DFT results

Q: What does r2SCAN give for Co4ZrHf2Si4 [Immm, #71]?
A: The d ln M/d ln V is 4.07 and the bulk modulus −V(∂P/∂V) is 185 GPa.

Task: estimate the r2SCAN result for CuRh2Sc4 [R-3m, #166].
Answer: ⟨V_Bader⟩(Sc) 11.9 Å3, ⟨V_Bader⟩(Rh) 31.9 Å3 and ⟨V_Bader⟩(Cu) 19.0 Å3

Q: What does r2SCAN+rVV10 give for C5HF4N [Pnma, #62]?
A: The theoretical direct band gap is 3.94 eV.

Task: estimate the r2SCAN+rVV10 result for Cd[B(OH)4]2·2H2O [P2/c, #13].
Answer: electron effective mass 0.54 m₀

Q: What does r2SCAN+U give for FeNi3Li3O8 [P-1, #2]?
A: The electron DOS effective mass is 2.8 m₀, the effective density of states in the conduction band at 300 K is 1.2e+20 per cm³, the energy separation to the next conduction band of the same spin is 0.55 eV, the ΔE from CBM to opposite-spin CBM is 0.21 eV, the hole eff. mass is 1.7 m₀ and the valence-band density-of-states effective mass is 1.2 m₀.

Q: What does r2SCAN give for CuZrSc [Fmmm, #69]?
A: The C44 is 24.6 GPa, the C55 is 49.1 GPa and the C66 is 37.5 GPa.

Task: estimate the r2SCAN result for Pd4TiHf2Sb4 [I-42m, #121].
Answer: ⟨V_Bader⟩(Hf) 14.8 Å3, ⟨V_Bader⟩(Ti) 11.5 Å3, ⟨V_Bader⟩(Pd) 22.4 Å3 and ⟨V_Bader⟩(Sb) 28.1 Å3

Q: What does r2SCAN+rVV10 give for SnTlKBr6 [P-31c, #163]?
A: The electric field gradient V_zz at K is 1.06 ×10²¹ V/m², the quadrupole asymmetry parameter for potassium is 0.00, the K NQCC (absolute value) is 1.54 MHz, the highest K NQR frequency is 0.771 MHz, the electric field gradient V_zz at Tl is 4.03 ×10²¹ V/m² and the quadrupole asymmetry parameter for thallium is 0.00.

Q: What does r2SCAN give for La3Pd4Al2 [C2/m]?
A: The formation energy is -0.85 eV/atom.

Task: estimate the r2SCAN result for CuNi15Ge4 [P4/mmm, #123].
Answer: electric field gradient V_zz at Cu -0.17 ×10²¹ V/m², quadrupole asymmetry parameter for copper 0.00, Cu NQCC (absolute value) 0.909 MHz and highest Cu NQR frequency 0.455 MHz

Q: What does r2SCAN give for Ni2CuB [C2/m]?
A: The C46 is -15.3 GPa.

Q: What does r2SCAN give for Mg2GdEu [P4/mmm, #123]?
A: The formation energy is -0.09 eV/atom.

Q: What does r2SCAN+U give for MnZnSi2O6 [C2/c, #15]?
A: The bulk/shear modulus ratio is 1.77, the longitudinal sound velocity is 6.62 km s⁻¹, the speed of sound (transverse waves) is 3.76 km s⁻¹, the average acoustic velocity is 4.18 km s⁻¹, the Debye temperature θ_D is 551 K and the minimum lattice contribution to the thermal conductivity is 1.5 W/m-K.

Task: estimate the r2SCAN result for Au4Er [I4/m, #87].
Answer: bulk modulus B 132 GPa

Task: estimate the r2SCAN result for Sc3IrCu2 [P-3m1].
Answer: resistivity–mean free path product along the worst axis 14.9 ×10⁻¹⁶ Ω m²

Q: What does r2SCAN give for PuInRb2O6 [Fm-3m, #225]?
A: The electron effective mass is 4.70 m₀.